Calculated properties

α-AlF3(01-12) at its fivefold-coordinated site, reaction Al* + 3 F* + 3 SiBr4(g) → Al vacancy + AlBr3(g) + 3 SiFBr3(g) at a top Al atom (originally bonded to 5 F), cell area 1.92 nm²
functional: rev-vdW-DF2//r2SCAN+rVV10
remark: r2SCAN+rVV10 missed its lab check on which materials etch
energy of the overall reaction per atom removed: 4.05 eV

HfF4(100) slab with one more HfF4 unit, reaction Hf* + 4 F* + 2 PMe3(g) → HfF4(PMe3)2(g) at the added Hf atom (originally bonded to 6 F), cell area 1.52 nm²
functional: ωB97M-V//r2SCAN+rVV10
remark: not checked against measurements
energy of the overall reaction per atom removed: 0.47 eV